First-principles data

Crystal, Symmetry, Method, Result
Fe(NH3)2C2O4, C2/c, r2SCAN+U+rVV10, stiffness matrix element C46 -2.3 GPa
Mg(H2SO4)2(HSO4)2, P21/c, r2SCAN+rVV10, stiffness matrix element C44 12.6 GPa; stiffness matrix element C55 17.7 GPa; stiffness matrix element C66 29.7 GPa; stiffness matrix element C15 -4.5 GPa; stiffness matrix element C25 -4.1 GPa; stiffness matrix element C35 4.3 GPa
monoclinic terbium oxide hydroxide, -, r2SCAN, stiffness matrix element C46 11.1 GPa
potassium hexafluoroiridate(V), R-3, r2SCAN, stiffness matrix element C11 37.4 GPa; stiffness matrix element C12 15.5 GPa; stiffness matrix element C13 8.9 GPa; stiffness matrix element C33 39.5 GPa; stiffness matrix element C44 7.2 GPa; stiffness matrix element C14 0.4 GPa
Hf3TaMn4, P4/mmm, r2SCAN, stiffness matrix element C11 279 GPa; stiffness matrix element C12 58.8 GPa; stiffness matrix element C13 82.2 GPa; stiffness matrix element C33 183 GPa; stiffness matrix element C44 65.3 GPa; stiffness matrix element C66 51.5 GPa
C5H5ClCuN2O3, C2/c, r2SCAN+rVV10, stiffness matrix element C46 -0.5 GPa
tantalum(IV) oxide, I4_1/a, r2SCAN, stiffness matrix element C11 328 GPa; stiffness matrix element C12 205 GPa; stiffness matrix element C13 197 GPa; stiffness matrix element C33 449 GPa; stiffness matrix element C44 108 GPa; stiffness matrix element C66 115 GPa
PrRu2Ge2, I4/mmm, r2SCAN, stiffness matrix element C11 235 GPa; stiffness matrix element C12 103 GPa; stiffness matrix element C13 83.6 GPa; stiffness matrix element C33 187 GPa; stiffness matrix element C44 67.5 GPa; stiffness matrix element C66 92.7 GPa